The ligand transfer F* + SiCl3(CH3) → Cl* + SiFCl2(CH3), which hands Cl to a top Si atom (originally bonded to 3 O and 1 F) on amorphous SiO₂ (4.1 F nm⁻²) (1.45 nm² slab cell) was studied in r2SCAN+rVV10 (remark: one patch of a glass that a learned potential made; the surface is metastable, as it has a lower form), where its Cl-Si distance at the transition state (a bond that the reaction forms) equals 2.21 Å, its Si-F distance at the transition state (a bond that the reaction forms) equals 1.94 Å, its Si-Cl distance at the transition state (a bond that the reaction breaks) equals 2.30 Å, its F-Si distance at the transition state (a bond that the reaction breaks) equals 1.86 Å and its lower bound on the transition state's imaginary frequency equals 102 cm-1.